(202̄5) boundary between twin-related grains of WC in the WC crystal structure | GGA-PBEsol (remark: not checked against measurements; a lower structure may exist; the work of separation may be too high; may not be converged) | work of separation: 6.98 J/m²
SiH₃F* → SiH₃* + F* on the Si-terminated CoSi₂(111) surface | rev-vdW-DF2 (remark: this method missed its lab check) | activation barrier from the adsorbed reactant: 0.80 eV | energy of the transition state relative to the gas-phase reactant: 0.55 eV